Simulation summary

Within HSE06 ΔSCF on r2SCAN geometries, an In atom (with a share of the trapped electrons; neighbours O at 2.12, 2.20 and 2.26 Å; nearest metal Ga at 2.88 Å; 1.81 Å from the defect) at an O vacancy (charge 0; the missing O was bonded to 2 In and 2 Ga; nearest metals In at 1.8 Å, Ga at 1.8 Å, In at 2.1 Å, Ga at 2.3 Å and Ga at 3.7 Å) in amorphous oxide of In and Ga in the atomic ratio 2:1 (remark: not checked against measurements; a learned potential made the glass) is found to have an EB(In 3d) − ⟨EB(In 3d, defect-free film)⟩ of -0.70 eV. Within r2SCAN ΔSCF, the metal atom (of those within 4 Å) whose 1s level changes most at an O vacancy (charge +2) in amorphous oxide of In and Ga in the atomic ratio 3:1 (remark: not checked against measurements; a learned potential made the glass; without the cell's charged background, about 0.2 eV higher per unit of positive charge; some sites aren't minima in HSE06; some sites include a lasting rearrangement of the glass) is found to have a lowest In 3d binding energy shift among 27 In sites with respect to the In average in the defect-free film of -0.18 eV, a maximum ΔEB(In 3d) over 27 In-occupied sites, referenced to the mean for In in the defect-free film of 0.79 eV, a mean In 3d core-level binding-energy shift over the 6 sites bonded to 4 O (relative to the In mean in the defect-free film) of 0.54 eV, a mean In 3d core-level binding-energy shift over the 16 sites bonded to 5 O (relative to the In mean in the defect-free film) of 0.34 eV and a mean In 3d core-level binding-energy shift over the 5 sites bonded to 6 O (relative to the In mean in the defect-free film) of 0.31 eV. Within LAK ΔSCF on r2SCAN geometries, an In atom (neighbours O at 2.06, 2.10, 2.14, 2.17 and 2.50 Å; nearest metal In at 3.15 Å; 2.62 Å from the defect) at interstitial H (charge +1; as a hydroxyl; nearest metals Zn at 2.4 Å, In at 2.6 Å, In at 2.7 Å, In at 3.0 Å and In at 3.1 Å) in amorphous oxide of In and Zn in the atomic ratio 5:1 (remark: not checked against measurements; a learned potential made the glass; without the cell's charged background, about 0.2 eV higher per unit of positive charge) is found to have an EB(In 3d) − ⟨EB(In 3d, defect-free film)⟩ of 0.19 eV. Within HSE06 ΔSCF on r2SCAN geometries, an In atom (neighbours O at 2.09, 2.12, 2.14 and 2.22 Å; H at 1.79 Å; nearest metal Zn at 3.03 Å; 1.79 Å from the defect) at an O vacancy with one H 2.5 Å away (charge -1; as H on metal; the missing O was bonded to 2 In, 1 Ga and 1 Zn; the metals nearest to the vacant site are In at 1.8 Å, In at 1.9 Å, Ga at 2.3 Å, Zn at 2.5 Å and Zn at 3.7 Å) in a-InGaZnO (In:Ga:Zn = 1:3:2) (remark: not checked against measurements; a learned potential made the glass; metals trap two of the electrons, and in HSE06 such forms are almost never as stable as charge +1; without the cell's charged background, about 0.2 eV higher per unit of positive charge) is found to have an EB(In 3d) − ⟨EB(In 3d, defect-free film)⟩ of -0.29 eV. An In atom (with a share of the trapped electrons; neighbours O at 2.12, 2.37, 2.39, 2.40 and 2.50 Å; nearest metal Zn at 2.70 Å; 2.66 Å from the defect) at interstitial H (charge -1; as a hydroxyl; nearest metals Zn at 2.5 Å, Zn at 2.5 Å, In at 2.7 Å, Ga at 2.7 Å and Zn at 3.2 Å) in a-InGaZnO (In:Ga:Zn = 2:1:3) was studied in LAK ΔSCF on r2SCAN geometries (remark: not checked against measurements; a learned potential made the glass; it may ionize in a larger cell; metals trap two of the electrons, and in HSE06 such forms are almost never as stable as charge +1; without the cell's charged background, about 0.2 eV higher per unit of positive charge), where its EB(In 3d) − ⟨EB(In 3d, defect-free film)⟩ equals -0.65 eV. Within r2SCAN ΔSCF, an In atom (with a share of the trapped electrons; neighbours O at 2.11, 2.17, 2.24, 2.46 and 2.46 Å; nearest metal Ga at 2.56 Å; 2.75 Å from the defect) at interstitial H (charge -1; as a hydroxyl; nearest metals In at 2.4 Å, Ga at 2.5 Å, Ga at 2.7 Å, In at 2.8 Å and In at 2.8 Å) in a-InGaZnO (In:Ga:Zn = 1:4:1) (remark: not checked against measurements; a learned potential made the glass; metals trap two of the electrons, and in HSE06 such forms are almost never as stable as charge +1; includes a lasting rearrangement of the glass; without the cell's charged background, about 0.2 eV higher per unit of positive charge) is found to have an EB(In 3d) − ⟨EB(In 3d, defect-free film)⟩ of -0.40 eV. Within r2SCAN ΔSCF, an In atom (neighbours O at 2.00, 2.11, 2.13, 2.30 and 2.36 Å; nearest metal Ga at 3.03 Å; 2.39 Å from the defect) at an O vacancy (charge +2; the missing O was bonded to 2 In and 2 Ga; nearest metals Ga at 2.2 Å, In at 2.4 Å, In at 2.5 Å, Ga at 3.0 Å and Ga at 3.3 Å) in a-InGaZnO (In:Ga:Zn = 2:3:1) (remark: not checked against measurements; a learned potential made the glass; without the cell's charged background, about 0.2 eV higher per unit of positive charge) is found to have an EB(In 3d) − ⟨EB(In 3d, defect-free film)⟩ of 0.82 eV. An In atom (neighbours O at 2.05, 2.11, 2.16, 2.16 and 2.36 Å; nearest metal Ga at 3.03 Å) in amorphous InGaZnO4 generated with a cooling rate of 3 K/ps (pristine, quenched model 6) was studied in LAK ΔSCF on r2SCAN geometries (remark: not checked against measurements; a learned potential made the glass), where its EB(In 3d) − ⟨EB(In 3d, defect-free film)⟩ equals 0.33 eV.